Calculated properties

U$_{2}$RhC$_{2}$ (I4/mmm), boron substituting for carbon (B$_{\mathrm{C}}$), site fraction 1/10 by GGA-PBEsol => lattice parameter along the a axis 3.422 Å, lattice parameter c 12.35 Å, mean dopant-site bond length (CN = 6) 2.392 Å, atomic volume change ΔΩ/Ω$_{0}$ 0.391 %
ZnTe (P6$_{4}$22), tungsten substituting for zinc (W$_{\mathrm{Zn}}$), site fraction 1/12 by HSE06 hybrid DFT => ΔE$_{sub}$ 4.1 eV
HfPt$_{3}$S$_{8}$ (C2/m), aluminum substituting for platinum (Al$_{\mathrm{Pt}}$) (site 2 of 2), site fraction 1/9 by HSE06+D3(BJ) => theoretical widest gap in the density of states around E$_{F}$ 1.211 eV, theoretical energy gap between occupied and unoccupied states 0.000 eV
RbKAlF$_{5}$ (Pmmm), thallium substituting for potassium (Tl$_{\mathrm{K}}$), site fraction 1/4 by GAM => theoretical widest gap in the density of states around E$_{F}$ 5.284 eV, theoretical energy gap between occupied and unoccupied states 5.284 eV
Ti$_{2}$Pt, slab model of the (100) surface, approximately 8 Å thick, with Ag on the outermost Pt sites by GGA-PBEsol => mean density of states in a window of roughly ±0.2 eV centred on E$_{F}$ 1.278 states/eV per atom
Ag$_{3}$In$_{4}$Sn (P3m1), lead substituting for indium (Pb$_{\mathrm{In}}$) (next to 3 Ag and 9 In), site fraction 1/16 by GGA-PBEsol (remark: doubtful) => mean density of states in a window of roughly ±0.4 eV centred on E$_{F}$ 0.378 states/eV per atom
double perovskite Ba$_{2}$NiMoO$_{6}$ by HSE06 hybrid DFT => theoretical band gap 3.2 eV
TlPS$_{3}$ (Immm), (110) facet, 20.5 Å thick film by r²SCAN+SOC => VBM depth below vacuum 5.9 eV
Pd4Ag3Te (I4/mmm) by r2SCAN meta-GGA => lattice parameter along the a axis 4.732 Å, lattice parameter c 11.98 Å
Fe$_{3}$GaAl (R$\bar{3}$m), (10$\bar{1}$1) facet, 12.5 Å thick film by GGA-PBEsol => surface formation energy 2.1 J m⁻²
CaPdIn$_{2}$, slab model of the (001) surface, approximately 8 Å thick, with Sn on the outermost In sites by r2SCAN meta-GGA => mean density of states in a window of roughly ±0.2 eV centred on E$_{F}$ 0.710 states/eV per atom
ScTeSe (Cmcm), (010) facet, 7.2 Å thick film by GGA-PBEsol => theoretical band gap 0.0 eV
Ba$_{2}$Pt$_{2}$Al (R$\bar{3}$m), (10$\bar{1}$1) facet, 15.0 Å thick film by r2SCAN meta-GGA (remark: doubtful: the cells may differ in a second way, such as a distortion that only some of them made, so their differences needn't come from the stated change) => E$_{vac}$ − E$_{F}$ 2.8 eV
CrFe$_{4}$Ir$_{4}$ (I4/mmm) by GGA-PBEsol (remark: doubtful: the cell and its end members may not have kept one structure) => mixing enthalpy with respect to I4/mmm Fe$_{5}$Ir$_{4}$ and I4/mmm Cr$_{5}$Ir$_{4}$ -33.31 meV/atom
Au$_{6}$InBi$_{5}$ (R32) by HSEsol => mean density of states in a window of roughly ±0.4 eV centred on E$_{F}$ 0.345 states/eV per atom
LiN$_{3}$ (R$\bar{3}$m), oxygen substituting for nitrogen (O$_{\mathrm{N}}$) (1-fold site), site fraction 1/24 by BEEF-vdW (remark: doubtful: the cell's symmetry or starting geometry may have kept it from a lower structure) => theoretical widest gap in the density of states around E$_{F}$ 3.137 eV, theoretical energy gap between occupied and unoccupied states 0.000 eV
ordered Hf$_{0.5}$Zr$_{0.375}$Ti$_{0.125}$ (Pmn2$_{1}$), niobium substituting for zirconium (Nb$_{\mathrm{Zr}}$) (site 1 of 2), site fraction 1/12 by GGA-PBEsol => ΔE$_{sub}$ 0.5 eV
Cs$_{2}$IBr$_{3}$F$_{2}$ (I4mm) by HISS (remark: doubtful) => directional harmonic mean hole mass ⟨1/m$_{h}$*⟩⁻¹ 2.054 m0
Ba3PdO4 (I4/mmm) by r2SCAN meta-GGA => E$_{f}$ -2.3 eV/atom
Ba$_{2}$Pd$_{5}$B$_{4}$ (C2/m), gallium substituting for boron (Ga$_{\mathrm{B}}$) (9-fold site), site fraction 1/12 by GGA-PBEsol => ΔE$_{sub}$ 0.8 eV
Fe$_{2}$GeO$_{5}$ (Cmcm), (001) facet, 14.2 Å thick film by HSE06 hybrid DFT => maximum local spin moment 4.118 μB
Ca$_{2}$HgSn (Fm$\bar{3}$m), cadmium substituting for mercury (Cd$_{\mathrm{Hg}}$), site fraction 1/8 by SCAN (remark: doubtful: it includes the strain energy of another functional's geometry) => ΔE$_{sub}$ 0.6 eV
ordered Si$_{0.5}$Sn$_{0.5}$ (P4$_{3}$22), (001) facet, hydrogen-terminated film, 8.9 Å thick by LAK => VBM depth below vacuum 5.1 eV
AuSn$_{3}$Sb (P2$_{1}$/c), (001) facet, 12.0 Å thick film by HISS => mean density of states in a window of roughly ±0.2 eV centred on E$_{F}$ 0.353 states/eV per atom
Y$_{3}$Si$_{4}$ (Cmcm) by HSE06 hybrid DFT => E$_{f}$ -0.8 eV/atom
Ta$_{3}$WMo$_{8}$ (Immm), (001) facet, 4.8 Å thick film by EAM (force field) => surface formation energy 2.3 J m⁻²
Mg$_{2}$La$_{3}$Au$_{3}$Sn (Amm2) by HSE06 hybrid DFT => mean density of states in a window of roughly ±0.4 eV centred on E$_{F}$ 0.518 states/eV per atom
NaFeAlH6 (P312), neutral Al-on-Fe antisite, 72-atom cell, from the pure elements by HSE06 hybrid DFT (remark: doubtful: it includes the strain energy of another functional's geometry) => formation energy E$_{f}$ 1.8 eV
In$_{5}$AlAs$_{4}$Sb$_{2}$ (P3m1), zinc substituting for indium (Zn$_{\mathrm{In}}$) (site 2 of 5), site fraction 1/15 by PET-OMAD-S (machine-learned potential) => ΔE$_{sub}$ 0.4 eV
Pt2NiGa (P4/mmm), Al substituting for Ga, 1 in 8 by r2SCAN meta-GGA (remark: doubtful) => ΔE$_{sub}$ -1.6 eV
Zr$_{2}$AlN (C2/m) by PET-OMat-S (machine-learned potential) => polycrystalline shear modulus in the Voigt-Reuss-Hill approximation 64.00 GPa, Young's modulus E in the Hill approximation 163.4 GPa, ν (Hill average) 0.276, longitudinal sound speed in the polycrystalline material 6.092 km s⁻¹, isotropic aggregate V$_{S}$ 3.386 km s⁻¹, Debye temperature Θ$_{D}$ from the average sound velocity 440.0 K
Ti$_{2}$ZnAl$_{3}$ (P6$_{3}$/mmc), (10$\bar{1}$0) facet, 13.3 Å thick film by r²SCAN+rVV10 => theoretical band gap 0.0 eV